Computed values

When RbV(CO3)2 (space group R-3m) is calculated with r²SCAN+rVV10, the maximum magnetic moment on an individual atom is 1.52 μB and the magnetisation μ$_{0M}$ is 0.00 T. When Ba$_3$Ca$_2$Sb$_3$ (space group P6$_3$/mcm) is calculated with DFT (PBE), the magnetic moment per atom is 0.1 μ_B/atom. When RbLi3TiO4 (space group P-1, no. 2) is calculated with evGW0 from r²SCAN, the minimum direct band gap (evGW0) is 7.38 eV. When TlBi$_3$O$_4$Br$_4$ (space group Amm2) is calculated with DD-r²SCANH with spin-orbit coupling, the calculated energy band gap is 2.1 eV. We ran r2SCAN meta-GGA on Co$_5$Ga$_3$ (space group P4/mmm) and found that its formation enthalpy is -0.1 eV per atom. When Mo$_2$RuH$_2$ (space group P3m1) is calculated with r2SCAN meta-GGA, the atomic volume is 10 Å3/atom. When MoSCl (space group P-1) is calculated with rev-vdW-DF2, the density is 4.66 g cm⁻³ and the energy above the convex hull of competing phases is 39 meV per atom. We ran DFT (PBE) on ErBi2O4Br (space group P4/mmm) (remark: 4f moments left out) and found that its magnetic moment per atom is 0.0 μ_B/atom.